First-principles data

crystal; space group; theory; bulk elastic modulus [GPa]; experimental value
cubic CdTe; -; PBE; 35; bulk modulus = 42.1 GPa
Zn₂Cd₃S₄Te; I4̄m2; Stillinger-Weber (force field); 69; -